Computed values

- tetragonal LaMgO4Y [I4mm, #107]: DFT (r2SCAN) (remark: doubtful: it includes the strain energy of another functional's geometry) formation energy per atom -3.48 eV atom⁻¹
- tetragonal O2Zr [P4_2/nmc, #137], +0.75% uniaxial strain parallel to [110]: DFT-PBE calculated smallest direct gap 4.116 eV [measured: O2Zr (tetragonal, P42/nmc): smallest direct gap 5.87 eV (film, nanostructure, 5 nm layers in Al2O3 nanolaminate, Al2O3 absorption subtracted, optical transmission and reflection)]